| Crystal | Symmetry | Method | Formation enthalpy [eV atom⁻¹] |
|---|---|---|---|
| cubic europium titanate | - | r2SCAN | -3.45 |
| K3Ba3Bi2Sb | Imm2 | r2SCAN | -0.92 |
| CaLaO4Sc | Cmc21 | PBE | -3.27 |
| GePbTe4Tl2 | I-42m | r²SCAN+rVV10 | -0.28 |